Calculated properties

An O atom (neighbours In at 2.08 Å (which has 6 O), In at 2.11 Å (6 O), In at 2.13 Å (5 O); 2.84 Å from the defect) at an O vacancy holding one H (charge -1; as H on metal; the missing O was bonded to 2 In and 1 Ga; nearest metals In at 1.9 Å, In at 2.0 Å, Ga at 2.8 Å, In at 3.4 Å and In at 3.4 Å) in a-InGaO (In:Ga = 2:1) was studied in r2SCAN meta-GGA (remark: such values missed their lab check; a learned potential made the glass; it may ionize in a larger cell; metals trap two of the electrons, and in HSE06 such forms are almost never as stable as charge +1; includes a lasting rearrangement of the glass), where its quadrupole coupling C_Q of ¹⁷O equals 5.06 MHz and its field-gradient asymmetry η equals 0.34.

An O atom (bonded to 1 Ga and 2 Zn; 3.52 Å from the defect) at an O vacancy (charge +2; the missing O was bonded to 1 Ga and 3 Zn; nearest metals Ga at 2.1 Å, Zn at 2.2 Å, Zn at 2.3 Å, Zn at 2.4 Å and Zn at 3.7 Å) in a-GaZnO (Ga:Zn = 1:1) was studied in r2SCAN meta-GGA (remark: such values missed their lab check; a learned potential made the glass), where its quadrupole coupling C_Q of ¹⁷O equals 5.53 MHz and its field-gradient asymmetry η equals 0.20.